A cadmium substitutional on germanium (CdGe) in rutile germania in P42/mnm (charge -1, spin 1/2, about D2h symmetry, nucleus: Ge with 6 O at 1.85 to 1.91 Å, 3.45 Å from the atom with the most spin, mean of 4 alike) was studied in HSE (remark: the isotropic part lacks core polarization), where its principal HFCC A(⁷³Ge), smallest in magnitude equals 3.72 MHz, its principal HFCC A(⁷³Ge), intermediate in magnitude equals 4.09 MHz and its germanium-73 hyperfine interaction along the principal axis of strongest coupling equals 4.16 MHz.
Within HSE, the vacancy–sulfur complex (VGe–SGe) in germanium (Ge) (at the measured lattice, charge -1, spin 1/2, about Cs symmetry, nucleus: Ge with 4 Ge at 2.45 to 2.46 Å, 4.33 Å from the atom with the most spin, mean of 2 alike) (remark: probably depends on the cell's size; sensitive to the k-mesh; the isotropic part lacks core polarization) is found to have a principal HFCC A(⁷³Ge), smallest in magnitude of -2.98 MHz, a principal HFCC A(⁷³Ge), intermediate in magnitude of -3.05 MHz and a germanium-73 hyperfine interaction along the principal axis of strongest coupling of -6.11 MHz.
Within HSE, the lithium–germanium complex (Li_{i}–Ge_{Si}) in low quartz (silica) (charge 0, spin 1/2, about C1 symmetry, nucleus: Ge with 4 O at 1.78 to 2.01 Å, part of the defect and with the most spin) (remark: this charge is never the stable one; the isotropic part lacks core polarization) is found to have a principal HFCC A(⁷³Ge), smallest in magnitude of -809 MHz, a principal HFCC A(⁷³Ge), intermediate in magnitude of -812 MHz and a germanium-73 hyperfine interaction along the principal axis of strongest coupling of -849 MHz.
Interstitial vanadium (V, which isn't a vacancy) in zinc-blende SiGe in F-43m (an ordered alloy, charge 0, spin 1/2, about C3v symmetry, nucleus: Ge with 4 Si at 2.40 to 2.48 Å and 1 V at 2.78 Å, 2.78 Å from the atom with the most spin, mean of 3 alike) was studied in HSE (remark: the ground state is unsure; the isotropic part lacks core polarization), where its principal HFCC A(⁷³Ge), smallest in magnitude equals 1.12 MHz, its principal HFCC A(⁷³Ge), intermediate in magnitude equals 1.81 MHz and its germanium-73 hyperfine interaction along the principal axis of strongest coupling equals -6.84 MHz.